Simulation summary

* the reaction RuF4* → RuF3* + F* on Al-terminated RuAl(100) precovered with 5.6 CH3 per nm², 1.07 nm² cell: rev-vdW-DF2 (remark: this method puts whole depositions too far uphill; the layer rearranges into a higher form than its reference, and a lower one may exist) reaction energy with each species adsorbed separately -1.27 eV
* gaseous TiCp2Me2, name: bis(cyclopentadienyl)dimethyltitanium: binary-encounter-Bethe (BEB) theory on Hartree-Fock orbitals with an ωB97M-V threshold (remark: not checked against measurements; Hartree-Fock's electronic state may differ from DFT's) maximum total ionisation cross section by electron impact 31.0 Å², energy of the electron-impact ionisation cross-section maximum 74 eV
* isolated neutral Al–I atom pair, lowest-energy state found, zero impact parameter, as a function of c.m. collision energy: scalar-relativistic LDA (remark: not checked against measurements) distance of closest approach r0 at E = 1000 eV 0.547 Å, distance of closest approach r0 at E = 3000 eV 0.3676 Å
* InGaZnO4 in the amorphous phase, O atom (bonded to 1 In, 1 Ga and 2 Zn; 3.94 Å from the defect) at an O vacancy (charge 0; the missing O was bonded to 1 In, 1 Ga and 2 Zn; nearest metals Ga at 1.7 Å, Zn at 1.8 Å, Zn at 2.3 Å, In at 2.4 Å and Zn at 3.2 Å): LAK on r²SCAN geometries (remark: such values missed their lab check; a learned potential made the glass; the sign means little, as η is near 1) C_Q(¹⁷O) -3.34 MHz
* gaseous MoO2Cl(OtBu)⁺, doublet, cation of: (tert-butoxo)chlorodioxomolybdenum: ωB97X-D3(BJ) zero-point energy correction 3.589 eV
* bare Ru(0001) versus AlN(0001), with NH2 on three in four of the top Al atoms and NH3 on the rest, initial uptake of (benzene)(1,3-cyclohexadiene)ruthenium with no inhibitor, precursor at 10 Pa: transition-state theory on optB88-vdW//r²SCAN+rVV10 (no better than guessing on published processes) (remark: r2SCAN+rVV10 missed its lab check on sticking probabilities; first steps on ideal surfaces, not a film's selectivity; this approach missed its lab check on selectivity; uptake on AlN may be too low; uptake on Ru(0001) may be too high) log10 of the ratio of the uptake rate on Ru(0001) to that on AlN at 250 °C 21.6, log10 of the ratio of the uptake rate on Ru(0001) to that on AlN at 350 °C 18.5
* In-Ga-Zn oxide (amorphous, 3:2:1 metal atomic ratio), O atom (bonded to 2 In, 1 Ga and 1 Zn; 3.28 Å from the defect) at an O vacancy (charge +2; the missing O was bonded to 2 In and 2 Ga; nearest metals In at 2.2 Å, Ga at 2.2 Å, Ga at 2.3 Å, In at 2.4 Å and In at 3.0 Å): LAK on r²SCAN geometries (remark: such values missed their lab check; a learned potential made the glass; includes a lasting rearrangement of the glass; the sign means little, as η is near 1) C_Q(¹⁷O) -2.21 MHz
* reaction Cu(hfac)(vtms)* + O* → Cu(CF3C(O)CC(CF3)O)(vtms)* + OH* on Cu(111), hfac: hexafluoroacetylacetonate, vtms: vinyltrimethylsilane, SiC5H12: RPBE//rev-vdW-DF2 energy barrier measured from the isolated adsorbed reactants 1.84 eV
* 4H-SiC (P63mc) with Ga on 6.25% of the C sites (3.0×10²¹ cm⁻³), periodic array of neutral dopants, site beside 4 Si (hexagonal), at the undoped r2SCAN lattice, site symmetry 3m, no spin-orbit coupling: r2SCAN meta-GGA (remark: not checked against measurements; another form is close in energy, and other methods may prefer it; the conduction band edge is ill-defined) shift due to doping of the lowest-lying minority-spin state of the split conduction band minimum (CBM) -0.383 eV, spectral weight carried by the lowest level split from the bottom of the conduction band, for minority spin 14 %, minority-spin CB edge shift (doped − undoped), second-lowest split level -0.079 eV, spectral weight of the second-lowest-energy component of the split conduction band minimum in the minority-spin channel 12 %, shift on doping of the third-lowest level into which the conduction band edge splits (minority spin) 0.020 eV, spectral weight of the third-lowest level into which the conduction band edge splits (minority spin) 11 %
* substitutional Sb on the Ge site in a freestanding puckered GeSe monolayer: HSE06 hybrid DFT (remark: the defect holds the carrier little better than the perfect sheet does; the same atoms are lower as another defect; an unsure charge correction; such values missed their lab check) (1-/2-) charge transition level above the VBM 2.25 eV, (1-/2-) charge transition level below the CBM -0.34 eV, ε(-1/-2) vs. vacuum -2.87 eV
* vacancy-compensated Gd-doped Hf0.5Zr0.5O2 in the antipolar Pbca structure, 6.25% Gd on cation sites, 1.56% V_O on O sites, -2% biaxial strain relative to the polar phase's (111) plane, lowest-energy orientation for this phase, one Hf15Zr15Gd2O63 SQS cell: r²SCAN+rVV10 V per cation 32.97 Å3, mean in-plane stress (tensile positive) -8.1 GPa
* an O vacancy near the interface of amorphous Al2O3 on amorphous InGaZnO4, 2.0 Å into the amorphous Al2O3 from interface 2, total charge +1, reaction: H in the O vacancy → the vacancy + H on a nearby anion: r2SCAN meta-GGA (remark: one path at one site in one model; an end point may not be fully relaxed; not checked against measurements) forward barrier height 2.79 eV, Ea,rev 0.49 eV, energy of the final state relative to the initial state 2.30 eV
* polar Pca2₁ phase of Hf0.5Zr0.5O2 with 3.12 cat.% Te, fully relaxed Zr16Hf15TeO64 supercell, one special quasi-random structure: HSE06 hybrid DFT (remark: not checked against measurements) average ion-clamped dielectric constant ε∞ 4.62
* amorphous In-Ga-Zn oxide (In:Ga:Zn = 1:4:1), Ga atom (bonded to 5 O; 2.83 Å from the defect) at an O vacancy holding one H (charge -1; as H on metal; the missing O was bonded to 3 Ga; nearest metals Ga at 1.8 Å, Ga at 2.2 Å, Ga at 2.4 Å, Ga at 2.8 Å and Zn at 3.2 Å): HSE06 on r²SCAN geometries (remark: such values missed their lab check; a learned potential made the glass; it may ionize in a larger cell; metals trap two of the electrons, and in HSE06 such forms are almost never as stable as charge +1; the sign means little, as η is near 1) NQCC C_Q for Ga-71 16.8 MHz
* Cu(acac)2 + Zn(C2H5)2 → Cu(C2H5)(acac) + Zn(C2H5)(acac) (ligand exchange, gas phase), acac: acetylacetonate: PW6B95-D3(BJ)//ωB97X-D3(BJ) (remark: not checked against measurements) ΔH of reaction at 298 K 13.4 kJ mol⁻¹
* monoclinic hafnium(IV) oxide, Au at the Hf position (Au(Hf)), charge +2, spin 1/2, about C1 symmetry, nucleus: O with 1 Au at 2.01 Å and 2 Hf at 2.16 to 2.22 Å, 2.64 Å from the atom with the most spin: HSE06 hybrid DFT smallest-magnitude principal value of the ¹⁷O hyperfine tensor -0.22 MHz, ¹⁷O A-tensor eigenvalue of intermediate magnitude 0.30 MHz, ¹⁷O HFC principal value Aii (greatest in magnitude) -17.4 MHz, core contribution to the ¹⁷O Fermi contact term 4.79 MHz